Computed values

1. a 6-atom Mn cluster on bare wurtzite ZnO(10-10), lowest form found, unreacted with the surface: r²SCAN+rVV10 (remark: this method missed its lab check; a larger cell may hold a lower, longer shape) average energy per atom needed to remove all atoms of the cluster from the surface to vacuum as free atoms 2.61 eV
2. Sn_n (n = 5) on O-precovered W(110) (½ ML O in threefold hollows, 2×1 periodicity), lowest-energy geometry found, no chemical reaction with the support: GGA-PBEsol (remark: the same calculation in r2SCAN+rVV10 missed its lab check; the program warned about an electronic state; the flat form isn't level) average energy per atom needed to remove all atoms of the cluster from the surface to vacuum as free atoms 3.67 eV